DFT results

[GGA-PBEsol] MoSTe, two-dimensional crystal, +1% uniaxial strain along the shortest lattice vector (remark: doubtful): electron affinity (EA) = 4.81 eV